Simulation summary

Ru(0001)-(2×2) with 0.25 ML of O in hcp sites, surface Ru atom (bonded to H, O and 9 Ru; 1.1 Å below the adsorbate-free surface's top heavy atom; one of 2 alike) beside reacted SiH2(NHtBu)2 (split into C8H20N2Si (on O and Ru) and 2 × H (on Ru)), adsorbate coverage of 0.57 per nm² by PBEsol ΔSCF on r²SCAN+rVV10 geometries (remark: its lab check passed, but had no case like this; other products may be lower) → EB(Ru 3d5/2) (EF = 0, calibrated to one experimental line) 279.95 eV, Ru 3d5/2 chemical shift referenced to the substrate's own Ru 3d5/2 line -0.05 eV